Calculated properties

formula; space group; system; theory; result
α-NaVO3; C2/c; T = 300 K; r2SCAN; "% of heat-carrying phonon scattering from 4ph processes 12; coherence contribution to lattice thermal conductivity in percent 23"
NiS2O6F2; P-3; T = 300 K; r2SCAN+U+rVV10; "% of heat-carrying phonon scattering from 4ph processes 8; coherence contribution to lattice thermal conductivity in percent 6"
Li2Sn(OH)6; P2_1/c; T = 300 K; r2SCAN; "% of heat-carrying phonon scattering from 4ph processes 8; coherence contribution to lattice thermal conductivity in percent 8"
K6Si2O7; P2_1/c; T = 300 K; r2SCAN; "% of heat-carrying phonon scattering from 4ph processes 15; coherence contribution to lattice thermal conductivity in percent 43"
RbInP2O7; P2_1/c; T = 300 K; r2SCAN; "% of heat-carrying phonon scattering from 4ph processes 17; coherence contribution to lattice thermal conductivity in percent 42"
LiSr2Be(B2O5)(BO3); P2_1/c; T = 300 K; r2SCAN; "% of heat-carrying phonon scattering from 4ph processes 16; coherence contribution to lattice thermal conductivity in percent 42"
SrMo3O6(PO4)2; P2_1/m; T = 600 K; r2SCAN+U; "% of heat-carrying phonon scattering from 4ph processes 19; coherence contribution to lattice thermal conductivity in percent 40"
KNaTeO3·3H2O; P31c; T = 300 K; r2SCAN; "% of heat-carrying phonon scattering from 4ph processes 11; coherence contribution to lattice thermal conductivity in percent 35"
CuC4N2H4Cl2; C2/m; at 300 K; r2SCAN+rVV10; "% of heat-carrying phonon scattering from 4ph processes 19; coherence contribution to lattice thermal conductivity in percent 7"
botallackite (Cu2(OH)3Cl); -; T = 300 K; r2SCAN+rVV10; "% of heat-carrying phonon scattering from 4ph processes 9; coherence contribution to lattice thermal conductivity in percent 5"
GaNb3(PO4)6; R3; T = 300 K; r2SCAN; "% of heat-carrying phonon scattering from 4ph processes 16; coherence contribution to lattice thermal conductivity in percent 38"
α-spodumene (LiAlSi2O6); -; T = 300 K; r2SCAN; % of heat-carrying phonon scattering from 4ph processes 18
strontium chlorapatite (Sr5(PO4)3Cl); -; T = 300 K; r2SCAN; "% of heat-carrying phonon scattering from 4ph processes 7; coherence contribution to lattice thermal conductivity in percent 35"
BaMg2FeH8; P-3m1; T = 300 K; r2SCAN; "% of heat-carrying phonon scattering from 4ph processes 13; coherence contribution to lattice thermal conductivity in percent 5"
Y2(CN2)3; R-3c; T = 300 K; r2SCAN; "% of heat-carrying phonon scattering from 4ph processes 8; coherence contribution to lattice thermal conductivity in percent 6"
Ba3Co(CN)3; P6_3/m; T = 300 K; r2SCAN; "% of heat-carrying phonon scattering from 4ph processes 10; coherence contribution to lattice thermal conductivity in percent 4"
NaPO3; P-1; at 300 K; r2SCAN; "% of heat-carrying phonon scattering from 4ph processes 10; coherence contribution to lattice thermal conductivity in percent 23"
BaSi2O5; C2/c; T = 300 K; r2SCAN; "% of heat-carrying phonon scattering from 4ph processes 6; coherence contribution to lattice thermal conductivity in percent 35"
KZn(CO3)F; P-6c2; T = 300 K; r2SCAN; "% of heat-carrying phonon scattering from 4ph processes 20; coherence contribution to lattice thermal conductivity in percent 24"
β-VO(SO4); -; T = 300 K; r2SCAN+U; "% of heat-carrying phonon scattering from 4ph processes 11; coherence contribution to lattice thermal conductivity in percent 10"
SnV4O12; C2; at 300 K; r2SCAN; "% of heat-carrying phonon scattering from 4ph processes 13; coherence contribution to lattice thermal conductivity in percent 20"
CsAlO2; Fd-3m; T = 300 K; r2SCAN; % of heat-carrying phonon scattering from 4ph processes 19
LaCu3Fe4O12; Im-3; at 600 K; r2SCAN+U; "% of heat-carrying phonon scattering from 4ph processes 6; coherence contribution to lattice thermal conductivity in percent 10"
AgCO3; C2/c; T = 300 K; r2SCAN; "% of heat-carrying phonon scattering from 4ph processes 14; coherence contribution to lattice thermal conductivity in percent 7"